Simulation summary

r2SCAN with semicore states gives an In atom (bonded to 5 O at 2.06 to 2.25 Å) in amorphous In-Zn mixed oxide with a molar In-to-Zn ratio of 1:3 (quenched structure 7, no defects) (remark: such values missed their lab check, which had only other elements; a learned potential made the glass; the sign means little, as η is near 1) a quadrupole coupling constant C_Q of ¹¹⁵In of -121 MHz.
r2SCAN+rVV10//rev-vdW-DF2 predicts that C2H5 adsorbed on Mo(110) in the presence of 1.7 preadsorbed ethylbenzene molecules per nm² (1.75 nm² cell, PhEt: ethylbenzene) (remark: the same calculation in rev-vdW-DF2 missed its lab check on clean surfaces; the search may have missed a lower arrangement of the layer; the clean surface's cell may differ in width) has a coverage-induced change in adsorption energy from the clean surface (positive if weaker) of 0.21 eV.
optB88-vdW//rev-vdW-DF2 predicts that the reaction CH3CH2I* → C2H5* + I* on Ru(0001) precovered with 1.3 cod per nm² (1.59 nm² cell, cod: 1,5-cyclooctadiene) (remark: the same calculation in rev-vdW-DF2 missed its lab check on clean surfaces' barriers; further bonds break past the saddle) has an activation energy (Ea) relative to the adsorbed reactant state of 0.15 eV and an Ea of the reverse step, with the products adsorbed apart as the reference of 1.66 eV.
HSE06 on r2SCAN geometries predicts that a periodically ordered alloy containing 1 Sb_P per 8 P lattice sites in InP (F-43m) (F-43m In8P7Sb cell, zero net charge, (111)[11-2] shear deformation with all other strains free to relax) (remark: on a coarse k-mesh that may miss the band edges) has a band gap at the r2SCAN peak stress (highest occupied to lowest unoccupied level, zero if the solute adds carriers) of 0.00 eV.
r2SCAN+rVV10 on r2SCAN geometries predicts that an Ag atom inserted into amorphous In2O3 (q = +1 e, averaged over the simulation cells) (remark: not checked against measurements; a learned potential made the glass; a lower path may be missing) has a diffusion barrier for 10 Å of travel starting at the global-minimum site of 1.76 eV.
hybrid DFT (HSE06) predicts that a P atom occupying a Si lattice site next to a Si-on-Hf antisite in zircon-type HfSiO4 (lowest-energy configuration for each charge state) (remark: not checked against measurements) has a trap level Et − Ev (+1/0) of 5.00 eV, a ∂(ε(+1/0) − E_VBM)/∂P of 63 meV/GPa and a linear pressure coefficient of E_CBM − ε(+1/0) of -38 meV/GPa.
rev-vdW-DF2 predicts that an ordered monolayer of the thiol C11H25NS (R-SH → RS* + H*, R = 11-aminoundecyl, H* on a surface anion) on clean AlN(10-10) surface (4.32 molecules/nm², 2 per cell) (remark: this kind of calculation missed its lab check; such changes were mostly too negative) has a work function shift relative to the uncoated surface, from the vacuum potential step in the absence of band bending of -0.59 eV.
DFT (r2SCAN) predicts that a Ga atom (bonded to 4 O; 3.69 Å from the defect) at an O vacancy (charge +2; the missing O was bonded to 3 Ga; nearest metals Ga at 2.0 Å, Ga at 2.1 Å, Ga at 2.2 Å, In at 3.2 Å and Ga at 3.7 Å) in amorphous In-Ga mixed oxide with a molar In-to-Ga ratio of 1:2 (remark: not checked against measurements; a learned potential made the glass; includes a lasting rearrangement of the glass; without the cell's charged background, about 0.2 eV higher per unit of positive charge; with the core hole its sign may differ) has an initial-state chemical shift of the Ga 1s binding energy from its mean in the defect-free film of 0.65 eV and a Ga 1s binding energy shift in the initial-state approximation, relative to the same atom without the defect of 0.27 eV.
DFT-PBEsol predicts that a 4-atom In cluster on the bare, p(2×2)-reconstructed Ge(100) surface with buckled dimers (lowest-lying isomer found, unreacted with the support) (remark: the same calculation in r2SCAN+rVV10 missed its lab check; may include a change of the surface itself) has an energy to remove one atom from the cluster as an isolated adatom of 0.40 eV.
hybrid DFT (HSE06) predicts that vanadium (V, which isn't a vacancy) on Al's site in alpha-Al2O3 (R-3c) (charge +1, spin 1/2, about C1 symmetry, nucleus: O with 1 V at 1.80 Å and 3 Al at 1.91 to 2.07 Å, 1.8 Å from the atom with the most spin) has a principal component of A(¹⁷O) with the smallest absolute value of 4.02 MHz, an intermediate-magnitude principal value of the ¹⁷O hyperfine tensor of 4.70 MHz, a principal component of A(¹⁷O) with the largest absolute value of 7.44 MHz and a core spin-polarisation contribution to A_iso(¹⁷O) of -4.64 MHz.
DFT (r2SCAN) gives a Mn atom occupying an Y lattice site in bixbyite Y2O3 (6-fold O-coordinated Y site, mean distance 2.28 Å, total magnetic moment 3 μB for q = +1 and 4 μB for q = 0) (remark: the host also self-traps holes; from an extrapolated curve; such barriers missed their lab check, and real ones can be far lower) a classical hole-capture energy barrier from the crossing of the configuration-coordinate curves, initial charge 0 of 0.03 eV.
PBEsol ΔSCF on r2SCAN+rVV10 geometries gives a Cl atom (bonded to Mo; accepting an H bond from O; one of 2 alike) of intact adsorbed MoCl5 on α-cristobalite SiO2(101) with OSiMe3 and OH coverages of 2.4 and 2.4 nm⁻² (adsorbate coverage of 0.61 per nm²) (remark: not checked against measurements; one of several forms of this termination) a Cl 2p3/2 binding energy minus that of Cl bonded to H in gaseous HCl of -3.70 eV.
PBEsol ΔSCF on r2SCAN+rVV10 geometries predicts that a C atom (bonded to H and 2 O, and to N of the surface) of intact adsorbed HCOOH on clean (0001) surface of β-Si3N4 (adsorbate coverage of 0.67 per nm²) (remark: not checked against measurements; the surface is metastable, as it has a lower form; at best metastable, as a reacted form is lower) has a ΔEb(C 1s) relative to the C site with bonds to H and 2 O in an isolated HCOOH molecule of -1.12 eV.
HSE06 on r2SCAN geometries gives an In atom (bonded to 5 O; 2.65 Å from the defect) at an O vacancy holding two H (charge +2; as one H on metal and a hydroxyl; the missing O was bonded to 2 In and 2 Zn; nearest metals In at 2.1 Å, In at 2.1 Å, Zn at 2.2 Å, Zn at 2.5 Å and Ga at 3.4 Å) in InGaZnO4 quenched into the amorphous state at 3 K ps⁻¹ (remark: such values missed their lab check, which had only other elements; a learned potential made the glass) a quadrupole coupling constant C_Q of ¹¹⁵In of -287 MHz.
r2SCAN on r2SCAN+rVV10 geometries gives silicon-doped γ-InSe, R3m, with Si substituting for 3.12% of the In atoms (5.3×10²⁰ /cm³) (no SOC, bulk layered, periodic neutral dopants at the undoped r2SCAN+rVV10 lattice constants, 3m site beside 3 Se and 1 In, upper half of the layer in z) (remark: not checked against measurements; another form is close in energy, and other methods may prefer it) an rms electron–defect scattering matrix element of the dopant multiplied by supercell volume Ω, for q = 0.94 Å⁻¹ at 0.76 eV from the conduction band edge of 31 eV Å³.
r2SCAN on HSE06 geometries gives a Re atom occupying a Ga lattice site in beta-Ga2O3 (C2/m) (charge +3, spin 1/2, on the Ga site with 6 O at a mean 2.00 Å, about Cs symmetry, nucleus: Ga with 4 O at 1.80 to 1.99 Å, 3.44 Å from the atom with the most spin) an e²qQ/h for ⁶⁹Ga of 49.3 MHz and an atomic spin population (Voronoi partitioning) of 0.001 electrons.
DFT (r2SCAN) gives a F atom occupying an O lattice site in alpha-quartz GeO2 (P3_121) (total magnetic moment 0 μB for q = +1 and 1 μB for q = 0) (remark: one charge is never the lowest (negative U); one vibration describes it poorly; from an extrapolated curve; such values missed their lab check) a Huang–Rhys factor for lattice relaxation after the charge-state change +1 → 0, evaluated in charge state 0 of 67.
DFT (LDA) gives Si/Ti co-doped tetragonal ZrO2 (P42/nmc) with 3.12% Si and 3.12% Ti on the cation sites (zero external stress, random alloy modelled by one Zr30SiTiO64 SQS) (remark: the same calculation in r2SCAN+rVV10 missed its lab check; the polar phase is strongly distorted) an E − E_Pca2_1 of -30.5 meV per formula unit.
r2SCAN ΔSCF gives an O atom (neighbours Zn at 1.93 Å (which has 4 O), Zn at 1.96 Å (4 O), In at 2.03 Å (5 O); 3.91 Å from the defect) at an O vacancy holding one H (charge +1; as H on metal; the missing O was bonded to 1 In and 2 Zn; nearest metals Zn at 1.9 Å, Zn at 1.9 Å, In at 2.8 Å, Ga at 3.2 Å and Ga at 3.4 Å) in non-crystalline In–Ga–Zn oxide with [In]:[Ga]:[Zn] = 1:1:2 (remark: not checked against measurements; a learned potential made the glass; without the cell's charged background, about 0.2 eV higher per unit of positive charge) an O 1s BE shift vs. mean O BE of the defect-free film of -0.19 eV.
HSE06 on r2SCAN geometries predicts that an In atom (bonded to 6 O; 3.71 Å from the defect) at interstitial H (charge -1; as H on metal; nearest metals Ga at 1.6 Å, In at 2.0 Å, Ga at 2.7 Å, In at 2.7 Å and Ga at 3.3 Å) in amorphous In-Ga mixed oxide with a molar In-to-Ga ratio of 1:1 (remark: such values missed their lab check, which had only other elements; a learned potential made the glass; usually not the lowest form at this charge) has a quadrupole coupling constant C_Q of ¹¹⁵In of -449 MHz.
DFT (r2SCAN) predicts that an O vacancy holding one H (charge -1; with two electrons trapped on metals) in non-crystalline In–Ga–Zn oxide with [In]:[Ga]:[Zn] = 3:2:1 (remark: not checked against measurements; a learned potential made the glass; without the cell's charged background, about 0.2 eV higher per unit of positive charge; with the core hole its sign may differ; most sites may ionize in a larger cell; some sites include a lasting rearrangement of the glass; most sites are probably less stable than at charge +1) has an initial-state O 1s core-level shift (CLS) in binding energy versus the same atoms in the pristine host, averaged first over O within a 4 Å radius of the defect and then over 32 defect sites of -0.04 eV, a lowest of 32 per-site averages of the initial-state O 1s XPS binding energy shift for oxygen within 4 Å of the defect, with respect to the same atoms in its absence of -0.19 eV and a maximum over 32 defect sites of the mean initial-state O 1s core-level binding-energy shift of O atoms within 4 Å of the defect, relative to the same atoms without the defect of 0.29 eV.
PBE0-D3(BJ)//ωB97X-D3(BJ) gives gaseous VCl3(NiPr2)⁺ (singlet, cation of: trichloro(diisopropylamido)vanadium) (remark: the ion is at best metastable) a singlet-to-triplet electronic energy change of 0.48 eV.
ωB97X-D3(BJ) gives SiF4 + SiHCl → SiHClFSiF3 (insertion, gas phase) a ΔS of reaction at 1 bar and 298 K of -137.8 J/(mol K) and a vibrational zero-point term in ΔrH of 9.6 kJ mol⁻¹.
LAK on r2SCAN geometries gives an O atom (bonded to 1 In and 4 Zn at 1.97 to 2.43 Å) in amorphous In-Zn mixed oxide with a molar In-to-Zn ratio of 1:2 (quenched structure 7, no defects) (remark: such values missed their lab check; a learned potential made the glass) a ¹⁷O QCC (C_Q) of 2.39 MHz.